First-principles data

[HSE06 ΔSCF on r²SCAN+rVV10 geometries] bare (1̄11) surface of monoclinic HfO₂, Cl atom (in Cl5W; bonded to W, and to Hf of the surface; one of 2 alike) of reacted WCl6 (split into Cl5W (on Hf and O) and Cl (on Hf)), coverage = 0.76/nm2 (remark: its lab check passed, but had no case like this; other products may be lower): core-level Cl 2p3/2 binding energy (from the vacuum level of the adsorbate-free surface, calibrated to one measured line) = 204.14 eV